Simulation summary

cubic GaAs, Ga on the As site paired with a substitutional Mg impurity at the Ga site
functional: r²SCAN
complex binding energy for (Ga_{As}-Mg_{Ga})^{0} from Ga_{As}^{+} + Mg_{Ga}^{-} (positive if bound): 0.55 eV
complex binding energy for (Ga_{As}-Mg_{Ga})^{-} from Ga_{As}^{0} + Mg_{Ga}^{-} (positive if bound): 0.41 eV
complex binding energy for (Ga_{As}-Mg_{Ga})^{2-} from Ga_{As}^{-} + Mg_{Ga}^{-} (positive if bound): -0.33 eV

Be2SnGeP4 (space group I-4), interstitial H
functional: r2SCAN with HSE06 band edges
(-/+) level relative to the valence band maximum: 1.31 eV
(-/+) level's depth below the conduction band minimum: 0.32 eV

CsOH·2H2O (space group Pca2_1, #29), substitutional Sr impurity at the Cs site, Wyck. 4a, frac. coords. 0.15 0.4 0.39
functional: DD-RSH-CAM
(0/+) level relative to the valence band maximum: 8.11 eV
(0/+) level's depth below the conduction band minimum: 1.31 eV
(-/0) level relative to the valence band maximum: 8.39 eV
(-/0) level's depth below the conduction band minimum: 1.03 eV

Hf5S8 (space group R-3m), (10-11) surface, ending in half a plane of S over 2 Hf
functional: r²SCAN
workfunction: 5.27 eV

hexagonal La2O3, native O interstitial
functional: HSE06
remark: the host may rearrange around O_i(+2)
total magnetization for charge state q = +2: 0 μB

PdPS (space group Pbcn, #60), (100) facet, S-terminated, with Pd beneath, from the bulk band edges
functional: r2SCAN+rVV10
electron affinity χ: 4.75 eV

scheelite-type ScVO4 (space group I41/a), F on O's site
functional: r2SCAN with HSE06 band edges
remark: further charges may be stable
ZPL position for hole capture by a center of charge 0: 2.60 eV
reorganisation energy λ for hole capture by a centre of charge 0: 0.86 eV
⟨ħω⟩ (h⁺ capture, initial q = 0): 80 meV
classical energy barrier for hole capture by multiphonon emission at charge 0: 0.89 eV
PL peak position for radiative hole capture by the 0 charge state: 1.75 eV
FWHM at room temperature of the luminescence from hole capture by a centre of charge 0: 0.65 eV

half-Heusler MgCuSb (space group F-43m, #216), (100) facet, terminated by a half layer of Cu, with MgSb beneath
functional: r²SCAN
surface energy σ: 0.89 J/m²